Calculated properties

Compound; Space group; Theory; Result
Sc6Al2ON; Fm-3m, #225; r2SCAN; bulk modulus 112 GPa
BaCd(SeO3)2; Pnma, #62; r2SCAN; "occupation n_2p per O atom 5.0; mean energy of the filled oxygen 2p states measured from the valence band edge -2.52 eV"
Hg2CdSeS2; Cmc2_1, #36; r²SCAN+rVV10; electron band mass 0.05 m0
Ca2(PO4)Br; Pbcm, #57; r2SCAN; energy separation ΔE to the next valence band 0.00 eV
Zr3Pd2Zn4; Cccm, #66; r2SCAN; "shortest Zn–Zn distance 2.52 Å; shortest Pd–Zn bond length 2.60 Å; shortest Zr–Zr distance 2.83 Å"
IrZn2Al; I4/mmm, #139; r2SCAN; "Al quadrupolar coupling magnitude 12.9 MHz; highest-frequency Al NQR line 3.86 MHz"
PtCu4Zn4; I4/mmm, #139; r2SCAN; "occupation n_5d per Pt atom 9.4; band center ε_5d − EF of occupied Pt states -3.63 eV; occupation n_3d per Cu atom 9.8; band center ε_3d − EF of occupied Cu states -3.21 eV; occupation n_3d per Zn atom 10; band center ε_3d − EF of occupied Zn states -7.81 eV"
SrCa3Ni8; R3m, #160; r2SCAN; mean atomic volume 15.4 A^3/atom
YAuIn5; P4/mmm, #123; r2SCAN; "average partial charge on yttrium by Bader partitioning 1.50 e; average partial charge on gold by Bader partitioning -1.08 e; average partial charge on indium by Bader partitioning -0.08 e"
Ta6MnIn; Pm-3, #200; r2SCAN; "imaginary part of the dielectric constant due to interband transitions at 3 eV 14; imaginary part of the dielectric constant due to interband transitions at 5 eV 11"
Tl2FeTiO6; R3; HSE06; calculated band gap 0.24 eV
MnFeCuGe2; Pmma, #51; r2SCAN; "magnetic polarization J 0.80 T; electron spin polarisation at εF -13 %"